| crystal | space group | system | theory | quadrupole coupling eQVzz/h of ⁶⁷Zn [MHz] | field-gradient asymmetry η | net spin on the atom (in its Voronoi cell) [electrons] | net s spin on the atom (in its PAW sphere) [electrons] | net d spin on the atom (in its PAW sphere) [electrons] |
|---|---|---|---|---|---|---|---|---|
| wurtzite ZnO | P63mc | Ir on Zn's site, charge 0, spin 3/2, about C3v symmetry, nucleus: Zn with 4 O at 1.96 to 1.98 Å, 3.26 Å from the atom with the most spin, mean of 6 alike | HSE | -3.22 | 0.17 | 0.008 | -0.001 | 0.004 |